First-principles data

r²SCAN+rVV10 with HSE06 band edges run on PbS(100)/Li3P(10-11) heterojunction, coincidence cell 2 finished: hole barrier from the film into the substrate = 0.0940 eV, electron barrier from the substrate into the film = -0.748 eV
DFT-r2SCAN run on SiO2/HfO2 (amorphous, oxide dipole layer with B/Y = 50/50) (remark: a learned potential made the glass) finished: Vth change = -0.194 V, added thickness = 2.34 Å, energy per cation relative to the crystalline oxide = -0.055 eV
r²SCAN+rVV10 run on Nb3Au(100)/Nb(100) junction finished: ideal work of separation = 4.29 J m-2, shortest interatomic distance across the interface = 2.50 Å, Φ(film) − Φ(substrate) = 0.236 eV
r²SCAN+rVV10 run on PtSeS/Mo0.25W0.75S2 bilayer finished: interlayer binding energy = 16.0 meV/Å², vertical distance between the layers = 3.38 Å, dipole-induced potential step at the interface = 0.0437 eV